DFT results

| Compound | Space group | System | Theory | Remark | top zone-centre optical mode [cm⁻¹] |
|---|---|---|---|---|---|
| orthorhombic CoPS | Pmn21 | +2% strain along the [100] axis, no transverse cell relaxation | GGA-PBEsol | without LO-TO splitting | 453 |